Simulation summary

## half-Heusler TiFeTe, neutral tellurium antisite on the titanium site (Te$_{\mathrm{Ti}}$), relative to the pure elements, supercell of 48 atoms
LDA results
remark: doubtful: it includes the strain energy of another functional's geometry
formation energy: 3.53 eV

## Sc$_{4}$Sn$_{3}$ (space group I$\bar{4}$3d, no. 220), neutral scandium self-interstitial (Sc$_{\mathrm{i}}$), 28-atom supercell, Sn-rich conditions
MACE-MPA-0 (machine-learned potential) results
formation energy: 3.34 eV

## La$_{8}$Ir$_{3}$Te$_{4}$Se (space group R$\bar{3}$m, no. 166), neutral lanthanum self-interstitial (La$_{\mathrm{i}}$), relative to the pure elements, supercell of 32 atoms
HSE06 results
remark: doubtful: it includes the strain energy of another functional's geometry
formation energy: 2.58 eV

## TiNbZn$_{2}$ (space group P4/mmm, no. 123), neutral vacant niobium site (Vac$_{\mathrm{Nb}}$), relative to the pure elements, supercell of 32 atoms
LDA results
remark: doubtful: it includes the strain energy of another functional's geometry
formation energy: 2.74 eV

## Zr$_{2}$IrPtSi$_{2}$ (space group Pmn2$_{1}$, no. 31), neutral zirconium antisite on the iridium site (Zr$_{\mathrm{Ir}}$), relative to the pure elements, supercell of 24 atoms
rMS-RPBEl results
remark: doubtful: it includes the strain energy of another functional's geometry
formation energy: 2.31 eV

## HfTi$_{2}$O$_{6}$ (space group Cm, no. 8), neutral vacant titanium site (Vac$_{\mathrm{Ti}}$) (site 1 of 2), relative to the pure elements, supercell of 36 atoms
r²SCAN results
formation energy: 15.73 eV

## B2 zirconium cobalt (space group Pm$\bar{3}$m, no. 221), neutral vacant cobalt site (Vac$_{\mathrm{Co}}$), 32-atom supercell, Zr-rich conditions
BEEF-vdW results
remark: not the ground state; doubtful: it includes the strain energy of another functional's geometry
formation energy: 0.65 eV

## HgZn$_{5}$S$_{4}$Te$_{2}$ (space group R3, no. 146), neutral vacant zinc site (Vac$_{\mathrm{Zn}}$) (site 1 of 3), relative to the pure elements, supercell of 24 atoms
SOGGA results
remark: doubtful: it includes the strain energy of another functional's geometry
formation energy: 2.66 eV

## Cs$_{4}$Ag$_{2}$PBi (space group Amm2, no. 38), neutral vacant silver site (Vac$_{\mathrm{Ag}}$), relative to the pure elements, supercell of 32 atoms
HSE06 results
remark: doubtful: it includes the strain energy of another functional's geometry
formation energy: 1.46 eV

## Au15AgIn4 (space group P4/mmm), neutral In vacancy (site 2 of 2), 40-atom cell, from the pure elements
r²SCAN results
formation energy: 0.75 eV

## Mo$_{2}$V$_{2}$S$_{3}$Te$_{5}$ (space group P3m1, no. 156), neutral tellurium antisite on the sulfur site (Te$_{\mathrm{S}}$) (site 3 of 3), relative to the pure elements, supercell of 36 atoms
HSE06 results
remark: doubtful: it includes the strain energy of another functional's geometry
formation energy: 0.49 eV

## PdO$_{2}$F$_{2}$ (space group P$\bar{1}$, no. 2), neutral vacant fluorine site (Vac$_{\mathrm{F}}$) (site 2 of 2), relative to the pure elements, supercell of 30 atoms
HSE06 results
remark: doubtful: it includes the strain energy of another functional's geometry
formation energy: 2.32 eV

## Fe$_{3}$NiSi$_{4}$ (space group R3, no. 146), neutral vacant nickel site (Vac$_{\mathrm{Ni}}$), relative to the pure elements, supercell of 32 atoms
PBEsol results
formation energy: 1.40 eV

## SrMg$_{11}$Ni (space group C2/m, no. 12), neutral vacant magnesium site (Vac$_{\mathrm{Mg}}$) (next to 12 Mg, 1 Ni and 1 Sr), relative to the pure elements, supercell of 52 atoms
r2SCAN+rVV10 results
remark: doubtful: it includes the strain energy of another functional's geometry
formation energy: 1.03 eV

## Sr$_{2}$CaZn$_{3}$Sn$_{4}$ (space group P$\bar{4}$m2, no. 115), neutral vacant tin site (Vac$_{\mathrm{Sn}}$) (site 1 of 3), relative to the pure elements, supercell of 30 atoms
HSE06 results
remark: doubtful: it includes the strain energy of another functional's geometry
formation energy: 0.72 eV

## LiRhGa2 (space group Fm-3m), neutral Li-on-Rh antisite, 64-atom cell, from the pure elements
LDA results
remark: doubtful: it includes the strain energy of another functional's geometry
formation energy: 1.28 eV